Computed values

With r²SCAN ΔSCF on r²SCAN+rVV10 geometries, we obtain for a Hf atom (in C6H17HfN2O; bonded to 2 N and O, and to 3 O of the surface) of the adsorbed product of the step O-Hf(NEtMe)3* + H2O → O-Hf(NEtMe)2(OH)* + HNEtMe (earlier: Hf(NEtMe)4 binds at O-H and loses NEtMe as HNEtMe) on surface-hydroxylated m-HfO2(001) (7.6 OH_br/nm²) (θ = 0.95 nm⁻²) (remark: its lab check passed, but had no case like this; the product may have lower forms; less sure for a transition metal in a compound) a Hf 4f7/2 binding energy shift relative to the substrate peak of -0.57 eV, a Hf 4f7/2 XPS shift due to initial-state effects, measured from the substrate's own peak of -0.68 eV and a final-state term of ΔEB(Hf 4f7/2) relative to the substrate peak of 0.11 eV.